Calculated properties

compound  system  theory  remark  result
reaction Ru(cymene)(chd)* → Ru(chd)* + cymene* on Ru(0001) precovered with 5.7 NH per nm²  1.59 nm² cell, chd: 1,3-cyclohexadiene, cymene: p-cymene  harmonic transition-state theory on rev-vdW-DF2  this method missed its lab check on clean surfaces' barriers; the path may rise further; only an estimate, as no saddle converged; may be too fast, as any rise to the separated fragments isn't counted  log10 of the forward rate constant in s⁻¹ at 200 °C 0.4; log10 of the forward rate constant in s⁻¹ at 300 °C 2.4; log10 of the forward rate constant in s⁻¹ at 400 °C 3.8
reaction MoO2Cl2* + Si* → MoO2Cl* + SiCl* on Si-terminated Mo3Si(110) precovered with 11.8 O per nm²  1.35 nm² cell  harmonic transition-state theory on rev-vdW-DF2  this method missed its lab check on clean surfaces' barriers; the surface itself rearranges; the layer rearranges into a higher form than its reference, and a lower one may exist; it may split as it lands; the layer has a lower arrangement that the search missed; the barrier may be too high, as the path starts above the reactants' lowest state  lg(k$_f$/s⁻¹) at 200 °C, site-normalised, unit coverages -24.7; lg(k$_f$/s⁻¹) at 300 °C, site-normalised, unit coverages -18.1; lg(k$_f$/s⁻¹) at 400 °C, site-normalised, unit coverages -13.4
reaction MoH2(EtCp)2* → MoH2(cyclo[C(CH2CH2)CHCHCHCH])(EtCp)* + H* on Mo(110) precovered with 9.1 O per nm²  1.75 nm² cell  harmonic transition-state theory on optB88-vdW//rev-vdW-DF2  the same calculation in rev-vdW-DF2 missed its lab check on clean surfaces' barriers; an adsorbate's ring lies on the surface, and has nearly left its metal; may be too fast, as any rise to the separated fragments isn't counted  log10 of the forward rate constant in s⁻¹ at 200 °C 0.8; log10 of the forward rate constant in s⁻¹ at 300 °C 2.7; log10 of the forward rate constant in s⁻¹ at 400 °C 4.0
loss of a C atom from CCHCHC* to the Rh(100) surface, leaving CHCHC* + C*  -  harmonic transition-state theory on optB88-vdW//rev-vdW-DF2  the same calculation in rev-vdW-DF2 missed its lab check on barriers  log10 of the forward rate constant in s⁻¹ at 200 °C -0.9; log10 of the forward rate constant in s⁻¹ at 300 °C 1.6; log10 of the forward rate constant in s⁻¹ at 400 °C 3.3; log10 of the site-normalized backward rate constant in s⁻¹ at unit coverages, 300 °C 1.8
reaction Hf(MeCp)2(NH2)* + H* → Hf(MeCp)(NH2)* + MeCpH* on Hf/N-terminated HfN(100)  MeCpH: 1-methylcyclopentadiene  harmonic transition-state theory on r²SCAN+rVV10//rev-vdW-DF2  the same calculation in rev-vdW-DF2 missed its lab check on barriers; the saddle is only one stage's, and another may be higher; DFT didn't follow the whole path  lg(k$_f$/s⁻¹) at 200 °C, site-normalised, unit coverages -1.6; lg(k$_f$/s⁻¹) at 300 °C, site-normalised, unit coverages 1.0; lg(k$_f$/s⁻¹) at 400 °C, site-normalised, unit coverages 2.8; log10 of the site-normalized backward rate constant in s⁻¹ at unit coverages, 300 °C 1.3
CHCHCHCCH(a) → CHCHCH(a) + CHC(a) at the Al-terminated NiAl(100) surface  -  harmonic transition-state theory on rev-vdW-DF2  this method missed its lab check on barriers  log10 of the forward rate constant in s⁻¹ at 200 °C -2.1; log10 of the forward rate constant in s⁻¹ at 300 °C 0.5; log10 of the forward rate constant in s⁻¹ at 400 °C 2.4; log10 of the site-normalized backward rate constant in s⁻¹ at unit coverages, 300 °C -1.2
AlH(CH$_3$)I* → AlH(CH$_3$)* + I* on η2-CuAl(001) (Al/Cu-terminated, axis convention b < c < a)  -  harmonic transition-state theory on r²SCAN+rVV10//rev-vdW-DF2  the same calculation in rev-vdW-DF2 missed its lab check on barriers  log10 of the forward rate constant in s⁻¹ at 200 °C 9.2; log10 of the forward rate constant in s⁻¹ at 300 °C 9.9; log10 of the forward rate constant in s⁻¹ at 400 °C 10.3; log10 of the site-normalized backward rate constant in s⁻¹ at unit coverages, 300 °C 9.6; log10 of the reactive uptake coefficient per gas-surface collision at T = 300 °C 0.0
CH$_3$C(CH)NCHCH* dissociation to CH$_3$CCH* and CHCHN* on the mixed Ni/Si termination of NiSi(010) (b < a < c setting)  -  harmonic transition-state theory on r²SCAN+rVV10//rev-vdW-DF2  the same calculation in rev-vdW-DF2 missed its lab check on barriers  log10 of the forward rate constant in s⁻¹ at 200 °C 0.4; log10 of the forward rate constant in s⁻¹ at 300 °C 2.5; log10 of the forward rate constant in s⁻¹ at 400 °C 4.0; log10 of the site-normalized backward rate constant in s⁻¹ at unit coverages, 300 °C 0.1
RuO$_3$(OH)* → RuO$_3$* + OH* on Al/Ru-terminated RuAl(110)  -  harmonic transition-state theory on RPBE//rev-vdW-DF2  further bonds break past the saddle  log10 of the forward rate constant in s⁻¹ at 200 °C 8.6; log10 of the forward rate constant in s⁻¹ at 300 °C 9.3; log10 of the forward rate constant in s⁻¹ at 400 °C 9.8; log10 of the site-normalized backward rate constant in s⁻¹ at unit coverages, 300 °C 6.3
formation of SiN(CH$_3$)$_2$* and Cl* from adsorbed SiClN(CH$_3$)$_2$ on (010)-oriented ScSi with Sc/Si surface termination (Miller indices for c < a < b)  -  harmonic transition-state theory on r²SCAN+rVV10//rev-vdW-DF2  the same calculation in rev-vdW-DF2 missed its lab check on barriers; the saddle is mainly another motion than the bond's breaking  log10 of the forward rate constant in s⁻¹ at 200 °C 11.8; log10 of the forward rate constant in s⁻¹ at 300 °C 11.9; log10 of the forward rate constant in s⁻¹ at 400 °C 11.9; log10 of the site-normalized backward rate constant in s⁻¹ at unit coverages, 300 °C -2.5
reaction Ni(dmap)* → Ni* + dmap* on Ni(111)  dmap: 1-dimethylamino-2-propoxide  harmonic transition-state theory on r²SCAN+rVV10//rev-vdW-DF2  the same calculation in rev-vdW-DF2 missed its lab check on barriers; no saddle, as the path falls straight to the products  log10 of the forward rate constant in s⁻¹ at 200 °C 8.0; log10 of the forward rate constant in s⁻¹ at 300 °C 8.6; log10 of the forward rate constant in s⁻¹ at 400 °C 9.0; log10 of the site-normalized backward rate constant in s⁻¹ at unit coverages, 300 °C 11.0
Co–ring bond cleavage in adsorbed Co(cyclo[CCHCHCHCH]) on Co(0001), giving Co* and cyclo[CCHCHCHCH]*  -  harmonic transition-state theory on optB88-vdW//rev-vdW-DF2  the same calculation in rev-vdW-DF2 missed its lab check on barriers; an adsorbate's ring lies on the surface, and has nearly left its metal; the saddle has no imaginary mode on a rigid slab  log10 of the forward rate constant in s⁻¹ at 200 °C 4.9; log10 of the forward rate constant in s⁻¹ at 300 °C 6.3; log10 of the forward rate constant in s⁻¹ at 400 °C 7.2